optB88-vdW//rev-vdW-DF2 run on reaction CHCHCHCHCHCHO* + O* → CHCHCCHCHCHO* + OH* on the Rh(100) surface (remark: not checked against measurements) finished: reaction energy with each species adsorbed separately = -0.09 eV
RPBE//r2SCAN+rVV10 run on hydroxylated α-Al2O3 (0001) with a bridging OH density of 15.3 nm⁻², reaction O-H* + O-Mg(OH)* → (O)2Mg* + H2O (condensation; following O-H* + MgCp2 → O-Mg(C5H5)* + CpH and then O-Mg(C5H5)* + H2O → O-Mg(OH)* + CpH; the grafted Mg is bonded to one O and two OH of the surface), slab area 1.37 nm² per cell (remark: not checked against measurements) finished: activation energy = 0.37 eV, Ea,rev (from adsorbed products) = 0.03 eV, overall barrier Eb (biggest climb from any state to a downstream state, up to and including desorption) = 1.06 eV
ωB97M-V//r2SCAN+rVV10 run on α-AlF3(11-20), reaction AlI* + 2 F* → Al vacancy + AlF2I(g) at a top Al atom (originally bonded to 5 F), 1.39 nm^2 surface supercell (remark: not checked against measurements) finished: E_des(etch product) = 4.07 eV
r²SCAN run on C-on-O substitutional defect near the amorphous SiO2/amorphous InGaZnO4 heterointerface, d_int = 1.7 Å (in a-InGaZnO4, from interface #1) (remark: one site in one model; one charge is only metastable; includes a wider rearrangement of the stack; the same calculation in HSE06 missed its lab check) finished: +1/0 CTL referenced to the VBM of amorphous InGaZnO4 = 2.52 eV
LAK on r2SCAN geometries run on non-crystalline In-Ga oxide of metal composition In:Ga = 1:5, O atom (bonded to 3 Ga; 3.28 Å from the defect) at an O vacancy holding one H (charge -1; as H on metal; the missing O was bonded to 3 Ga; nearest metals Ga at 1.8 Å, Ga at 1.8 Å, Ga at 2.6 Å, Ga at 3.4 Å and Ga at 3.5 Å) (remark: such values missed their lab check; a learned potential made the glass; metals trap two of the electrons, and in HSE06 such forms are almost never as stable as charge +1; includes a lasting rearrangement of the glass) finished: C_Q(¹⁷O) = 4.36 MHz
r2SCAN with half a core hole run on non-crystalline Ga-Zn oxide of metal composition Ga:Zn = 2:1, O atom (neighbours Ga at 1.82 Å (which has 4 O), Ga at 1.95 Å (5 O), Zn at 1.98 Å (4 O)), pristine structure from quench run 4, 1 eV line broadening, absolute energy scale set by the measured peak of ZnO (remark: not checked against measurements; a learned potential made the glass) finished: σ_peak (O K-edge absorption, 1st of 3 peaks) = 1.08 Mb, σ_abs at O K-edge peak 2 of 3 = 1.04 Mb, O K-edge NEXAFS cross section at the 3rd of 3 maxima = 0.57 Mb
PBEsol on rescaled r2SCAN geometries run on cubic zirconium nitride (No. 225), freestanding 1.78 nm (110) film, 11-atomic-layer-thick film finished: g(EF), electronic density of states per atom at the Fermi level = 0.442 states/(eV atom)
GGA-PBEsol run on ruthenium(0001) carrying a quarter monolayer of oxygen in hcp hollows, (2×2), band of the C-C stretch of CH bonded to two C and Ru (mixed with the bend of CH bonded to two C and Ru; the highest in wavenumber of 3 such; 3 modes per cell) at the reacting site after the step RuCp2 → C10H9Ru* + H* (RuCp2 dissociates at a C-H bond of a ring), supercell cross-section 1.0 nm² (remark: the product may have lower forms) finished: bond length averaged over the stretching bonds = 1.433 Å